Computed values

r2SCAN+rVV10 gives a C atom (bonded to F, and to 2 Si and 2 Ti of the surface) of intact adsorbed CF on bare, unpassivated (001) surface of the C54 polymorph of TiSi2 (0.64 nm⁻² coverage) (remark: the thin slab distorts; the surface is metastable, as it has a lower form; at best metastable, as a reacted form is lower) a C-F bond distance of 1.40 Å, a length of the C-Si bond to the substrate of 1.86 Å, a length of the C-Ti bond to the substrate of 2.45 Å and a height above the topmost non-hydrogen atom of the adsorbate-free surface of 0.9 Å.